trigonal Be1 Mg19 Se20 in P3m1 | r2SCAN+rVV10 | E_form: -1.4 eV atom⁻¹
monoclinic Mo3 Re3 Tc2 Zr4 in Pm | r²SCAN | cell volume per atom: 18 Å3/atom
KAl3SnP4 in P3m1, temperature: 300 | Boltzmann equation in PET-MAD, on a structure that the potential relaxed and DFT didn't | average lattice thermal conductivity at 300 K from the Boltzmann transport equation with a machine-learned potential: 10.02 W/(m K) | κ_L along the highest-κ_L direction (BTE, MLIP, 300 K): 13.88 W/(m K) | lattice thermal conductivity along the least conductive direction at 300 K (BTE, machine-learned potential): 2.28 W/(m K) | max/min LTC anisotropy at 300 K (MLIP-BTE): 6.08 | average isotopically pure lattice thermal conductivity at 300 K (BTE, machine-learning potential): 10.23 W/(m K) | average phonon broadening relative to mode frequency at 300 K from the BTE with a machine-learning force field: 0.66 %
DyCuO3 in Pnma | r2SCAN+U with independent particles and r2SCAN+U's gap, where absorption reaches 1 per μm (remark: by direct transitions alone, 0.14 eV above the indirect gap) | photon energy at α = 1 × 10⁴ cm⁻¹: 1.21 eV
Rb5AlO4 in P21/c, temperature: 100 | r²SCAN | lattice thermal conductivity along the most conductive direction at 100 K (BTE, r2SCAN): 1.23 W/(m K) | direction-averaged phonon thermal conductivity of the isotopically pure crystal at 100 K from the Boltzmann transport equation with r2SCAN: 1.18 W/(m K) | four-phonon contribution to the total scattering rate of heat-carrying phonons at 100 K (BTE, r2SCAN): 5.9 % | κ-weighted median phonon MFP (r2SCAN, BTE, 100 K): 24.3 nm | lattice thermal conductivity along the a axis at 100 K from the Boltzmann transport equation with r2SCAN: 1.16 W/(m K) | lattice thermal conductivity along the b axis at 100 K (BTE, r2SCAN): 1.23 W/(m K)
cubic Ta1 Zn3 in Pm-3m, spin-orbit: if heavy | the Boltzmann equation for a metal (r2SCAN, scaled by Ziman's formula, with PBEsol's spin-orbit correction) | electron-phonon resistivity at 77 K in the Ziman approximation: 1.95 μΩ-cm
W3MoTe8 in P63/mmc, (0001) surface | r2SCAN+rVV10 | ionization energy: 4.9 eV
monoclinic Ca3 Lu2 Mo3 O20 Ta2 in P2/c | HSE06 | magnetic moment: 0.0 Bohr magnetons per atom
Ni2FeO4 in Fd-3m, (310) surface | r²SCAN | specific surface energy: 1.4 J/m²
rhombohedral Cu1 Li3 S8 in R-3 | r²SCAN | E_form: -0.5 eV atom⁻¹
In6Se3S4 in R3 | r²SCAN | logarithmic moment ω_log of the Eliashberg spectral function at the r2SCAN level: 12.6 meV | clean-limit London penetration depth (r2SCAN): 74 nm | ξ_0 (clean limit, r2SCAN): 71 nm | superconducting gap variation over the Fermi surface (r2SCAN): 24 % | λ_ep⟨(ħω)²⟩ with the r²SCAN functional: 191 meV²
tetragonal Al4 Fe1 N5 in I-4, (130) surface | r²SCAN | specific surface energy: 2.7 J/m²
PbGa4Ge3Sb4O24 in Pmm2, temperature: 300, bands: hse06, carriers: electrons, doping: 19 | derived from HSE06 and from r2SCAN's bands fitted to HSE06's (with spin-orbit coupling) | calculated band gap including spin-orbit coupling: 2.78 eV
CdAu2SnS4 in C2/m | HSE06 | calculated E_g^dir: 1.26 eV
tetragonal Ba2 F1 K1 O4 Si1 in I4/mcm | r²SCAN | calculated electronic band gap: 5.1 eV
orthorhombic As2 Be2 O7 in Pmn2₁, temperature: 300 | Boltzmann equation in r2SCAN | r2SCAN BTE lattice thermal conductivity at 300 K, averaged over x, y and z: 9.78 W/(m K) | κ_lat along the lowest-conductivity axis (T = 300 K, r²SCAN): 7.60 W/(m K) | lattice thermal conductivity anisotropy ratio κ_max/κ_min at 300 K (BTE, r2SCAN): 1.69 | average phonon broadening relative to mode frequency at 300 K from the BTE with the r2SCAN functional: 1.03 % | off-diagonal fraction κ_OD/κ_L at 300 K (BTE, r2SCAN): 2.75 %
rhombohedral In7 K1 S14 Tl6 in R-3, temperature: 300 | Boltzmann equation in PET-MAD, on a structure that the potential relaxed and DFT didn't | average lattice thermal conductivity at 300 K from the Boltzmann transport equation with a machine-learned potential: 0.89 W/(m K) | κ_L along the highest-κ_L direction (BTE, MLIP, 300 K): 0.98 W/(m K) | lattice thermal conductivity along the least conductive direction at 300 K (BTE, machine-learned potential): 0.72 W/(m K) | max/min LTC anisotropy at 300 K (MLIP-BTE): 1.36 | average isotopically pure lattice thermal conductivity at 300 K (BTE, machine-learning potential): 0.89 W/(m K) | average phonon broadening relative to mode frequency at 300 K from the BTE with a machine-learning force field: 6.71 %
LaNiSbO6 in P312, temperature: 300, grain: 20 | Boltzmann equation in r2SCAN | r2SCAN BTE lattice thermal conductivity at 300 K, averaged over x, y and z: 8.98 W/(m K) | lattice thermal conductivity along the least conductive direction at 300 K (BTE, r2SCAN): 7.57 W/(m K) | lattice thermal conductivity anisotropy ratio κ_max/κ_min at 300 K (BTE, r2SCAN): 1.28 | average phonon broadening relative to mode frequency at 300 K from the BTE with the r2SCAN functional: 0.86 % | off-diagonal fraction κ_OD/κ_L at 300 K (BTE, r2SCAN): 1.55 % | direction-averaged κ_L (r2SCAN, 300 K, 20 nm grains): 3.8 W/(m K)
TlSbAsO6 in P312 | r2SCAN+rVV10 | magnetic moment: 0.0 Bohr magnetons per atom
NiAs-type BaO | r²SCAN | cell volume per atom: 21 Å3/atom
orthorhombic Sb2 Sn1 in Cmmm, (001) surface | r2SCAN+rVV10 | vacuum work function: 4.3 eV
Cd4In8Sn4AsP15 in Cm, temperature: 300 | Boltzmann equation in r2SCAN+rVV10 | r²SCAN+rVV10 κ_l,avg at T = 300 K: 20.1 W/(m K) | lattice thermal conductivity along the least conductive direction at 300 K (BTE, r2SCAN): 18.69 W/(m K) | lattice thermal conductivity anisotropy ratio κ_max/κ_min at 300 K (BTE, r2SCAN): 1.13 | average phonon broadening relative to mode frequency at 300 K from the BTE with the r2SCAN functional: 0.47 %
MgCdGe2As4 in I-4 | HSE06 | calculated E_g^dir: 1.11 eV
monoclinic Ge1 O6 Si2 in C2 | G0W0@r2SCAN (with r2SCAN's spin-orbit coupling added) | smallest vertical gap minus band gap by single-shot GW including spin-orbit effects: 0.22 eV